Computed values

formula; system; method; remark; result
Pt(MeCp)Me3 adsorbed on bare α-Al2O3(0001); coverage 0.73 × 10¹⁴ cm⁻², molecular state; ωB97M-V//r²SCAN+rVV10; not checked against measurements; electronic adsorption energy ΔE_ads, exothermic negative -1.31 eV
CH2CHCCH adsorbed on the Mo(110) surface; -; rev-vdW-DF2; this method missed its lab check; "adsorbate binding energy (negative = attractive) -4.90 eV; E_f (vs. CH4(g), H2(g)) 2.00 eV"
ZnEt2 adsorbed on bare anatase TiO2(101); coverage 0.52 × 10¹⁴ cm⁻², molecular state; RPBE-D3//r²SCAN+rVV10; not checked against measurements; electronic adsorption energy ΔE_ads, exothermic negative -0.74 eV
Ti(NMe2)4 adsorbed on bare MgO(100); coverage 0.71 × 10¹⁴ cm⁻², molecular state; RPBE-D3//r²SCAN+rVV10; not checked against measurements; electronic adsorption energy ΔE_ads, exothermic negative -1.55 eV
HNEt2 adsorbed on fluorinated monoclinic HfO2(-111), with 18.3 F per nm²; coverage 0.76 per nm², intact; r²SCAN+rVV10; "not checked against measurements; the surface is metastable, as it has a lower form; a bond of the surface opens"; electronic adsorption energy ΔE_ads, exothermic negative -1.38 eV
XeF2/α-quartz SiO2(0001), geminal silanol density 9.7 nm⁻²; coverage 0.70 × 10¹⁴ cm⁻², molecular state; HSE06-D3//r²SCAN+rVV10; the same calculation in r2SCAN+rVV10 missed its lab check; electronic adsorption energy ΔE_ads, exothermic negative -0.31 eV
adsorbed Si2H6 on tetragonal MoSi2(112) (Si termination, 12.1 O/nm² preadsorbed); supercell area of 1.24 nm²; optB88-vdW//rev-vdW-DF2; "the same calculation in rev-vdW-DF2 missed its lab check on clean surfaces; the surface itself rearranges; the layer has a lower arrangement that the search missed; may include a further rebuilding of the surface"; adsorbate binding energy (negative = attractive) -0.74 eV
CH3C(CH3)O adsorbed on the Cu(111) surface; -; optB88-vdW//rev-vdW-DF2; the same calculation in rev-vdW-DF2 missed its lab check; "adsorbate binding energy (negative = attractive) -0.52 eV; reaction energy to form it from the gases CH4, H2O and H2 2.30 eV"